| Formula | Case | Method | Remark | Result |
|---|---|---|---|---|
| SiH(GeH3)2-H + OH⁻ (aqueous Si-H cleavage, SiGe cluster model) | 3 additional explicit water molecules, 1 M etchant, associative mechanism | PBE0-D3(BJ)/SMD//B3LYP-D4 | this method missed its lab check; the change with temperature is unreliable | log10 of the Eyring rate per bond in s⁻¹ (80 °C, 1 mol/L of etchant) 0.9 |
| HF-mediated Ga–P bond scission in the GaP model cluster Ga(OH)2(H2O)-PH2 in water | microsolvated by 4 extra waters, 1 mol/L etchant, metal binds the entering ligand first | r²SCAN-D4/SMD//B3LYP-D4 | this method missed its lab check; the change with temperature is unreliable; the metal has fewer neighbors than in many solids, so may react far more easily than its film; the metal may hold too few waters; ωB97M-V's barriers on metals are below measured ones | log10 of the Eyring rate per bond in s⁻¹ (80 °C, 1 mol/L of etchant) 3.4 |
| aqueous cleavage of the Sc-N bond of Sc(OH)2(H2O)-NHSc(OH)2(H2O) (a cluster model of ScN) by H2O2 (keeping its O-O bond) | microsolvated by 3 extra waters, 1 mol/L etchant, metal binds the entering ligand first | ωB97M-V/C-PCM//B3LYP-D4 | this method missed its lab check; the change with temperature is unreliable; the metal has fewer neighbors than in many solids, so may react far more easily than its film; the metal may hold too few waters; ωB97M-V's barriers on metals are below measured ones; forms with a further bridge, which can be much lower, were left out | log10 of the Eyring rate per bond in s⁻¹ (80 °C, 1 mol/L of etchant) 2.7 |
| reaction of SiF3–OSi(OH)3 (model compound for SiO2) with HF and the H3O⁺ ion that cleaves the Si–O linkage in water | 3 extra explicit H2O, [preassociated etchant] = 1 M, associative mechanism | LC-ωPBE-D3(BJ)/SMD//B3LYP-D4 | this method missed its lab check; the change with temperature is unreliable | log10 of the Eyring rate per bond in s⁻¹ (80 °C, 1 mol/L of preassociated etchant) 4.5 |